Simulation summary

According to r2SCAN, AgMnSnSe4 (space group Imma) has a B/G ratio of 4.93.

According to HSE06 + SOC, holes in the valence band of strontium zinc tantalate (space group P-3m1) has a thermoelectric power at 300 K and a carrier density of 1e+18 cm⁻³ of 748 μV/K, a thermoelectric power at 300 K and a carrier density of 1e+19 cm⁻³ of 550 μV/K, a thermoelectric power at 300 K and a carrier density of 1e+20 cm⁻³ of 356 μV/K and a thermoelectric power at 300 K and a carrier density of 1e+21 cm⁻³ of 184 μV/K.

According to r2SCAN+rVV10, TiSi2(010) (Cmcm) on top of Sr3SiO(010) (remark: this method failed a lab check: work of separation) has an ideal work of separation of 1.20 J/m2.

According to r2SCAN + SOC, Ni8Rh2Ge (space group C2/m) has a Rh orbital moment for magnetization along the b axis of 0.047 Bohr magnetons and a Rh orbital moment for magnetization along [1 0 −0.21] of 0.054 Bohr magnetons.